monoclinic hafnium oxide, Sc_Hf–Li_i pair / DFT (r2SCAN) / E_bind (Sc_Hf (q = -1) + Li_i (q = +1) -> (Sc_Hf–Li_i) (q = 0), positive if bound) 0.54 eV
quartz (silica) (P3_221, trigonal), Zr_Si–Va_Si pair / hybrid DFT (HSE06) (remark: a lower state of Zr_Si–v_Si(+1) may be missing; Zr_Si–v_Si can rearrange into a lower defect) / E_bind (Fermi energy at the valence band edge, positive if bound) 3.56 eV